First-principles data

RaCuO2 (space group Cmcm)
functional: DFT-r2SCAN
valence-band separation Ev1 − Ev2 within the VBM spin channel: 0.19 eV

MoNiPt6 (space group C2/m)
functional: DFT-r2SCAN
shortest Mo–Pt distance: 2.72 Å
shortest Pt–Pt bond length: 2.73 Å
shortest Ni–Pt distance: 2.74 Å

CdZn(SCN)4 (space group I-4)
functional: DFT-r2SCAN
4d-projected electron count per Cd site in the occupied bands: 10
barycentre of the filled part of the Cd 4d band referenced to the valence band edge Ev: -7.40 eV
3d-projected electron count per Zn site in the occupied bands: 9.9
barycentre of the filled part of the Zn 3d band referenced to the valence band edge Ev: -4.87 eV
2p-projected electron count per C site in the occupied bands: 2.1
barycentre of the filled part of the C 2p band referenced to the valence band edge Ev: -3.79 eV

LiCaMnF6 (space group C2/c)
functional: r2SCAN+U
effective hole mass parallel to b: 10 m_0
hole effective mass along a direction 5° from [10−1]: 12 m_0

La3Ni2Ag4 (space group C2/m)
functional: DFT-r2SCAN
450 nm reflectance: 54 %
550 nm reflectance: 54 %
633 nm reflectance: 57 %
650 nm reflectance: 58 %

Ta3MoCr8 (space group P3m1)
functional: DFT-r2SCAN
formation energy: 0.14 eV per atom

Y3NbFe8 (space group R3m)
functional: DFT-r2SCAN
total magnetic moment per atom: 1.18 μ_B/atom

rock-salt TmBi
functional: r2SCAN+rVV10
absorption cross section per unit volume of a small sphere in water from 400 to 700 nm: 11 μm²/μm³
absorption cross section per unit volume of a small sphere in water from 700 to 1350 nm: 3.5 μm²/μm³

Rb2PdTe2 (space group Immm)
functional: r2SCAN+rVV10
effective hole mass parallel to b: 0.24 m_0
mh* along a: 1.6 m_0
hole effective mass along the c axis: 8.2 m_0

Ca3Mn2O7 (space group Cmcm)
functional: r2SCAN+U
energy above the hull (EAH): 10 meV atom⁻¹
theoretical density: 4.28 g/cc

Ti2NbAlB8 (space group P6/mmm)
functional: DFT-r2SCAN
Drude plasma frequency: 4.05 eV
Fermi velocity vF (rms): 4.88 ×10⁵ m/s
ρ0 × λ: 16.6 ×10⁻¹⁶ Ω m²
plasma frequency along the direction where it is lowest: 3.61 eV
maximum plasma energy ħω_p: 4.25 eV
electrical resistivity times electron mean free path (ρ·λ) for transport along the best axis: 13.9 ×10⁻¹⁶ Ω m²

Li4HgAs2 (space group R-3m)
functional: DFT-r2SCAN
computed min. direct gap (incl. SOC): 1.29 eV

Ag2As3 (space group C2/m)
functional: DFT-r2SCAN
bulk elastic modulus: 61 GPa

CsK2AgO (space group P4/mmm)
functional: r2SCAN+rVV10
electron band mass: 0.43 m_0

YbPtIn4 (space group Cmcm)
functional: DFT-r2SCAN
interband ε2 at 0.5 eV: 113
interband ε2 at 0.75 eV: 54
interband ε2 at 1 eV: 34
interband ε2 at 1.25 eV: 29
interband ε2 at 1.5 eV: 31
interband ε2 at 2 eV: 26

CaCo2(P2O7)2 (space group P1)
functional: r2SCAN+U
Pugh's ductility index (B/G): 1.77
speed of sound (longitudinal): 6.60 km/s
transverse speed of sound: 3.75 km/s
mean acoustic wave velocity: 4.17 km/s
Debye temperature θD: 545 K
minimal lattice thermal conductivity (k_min): 1.5 W/(m K)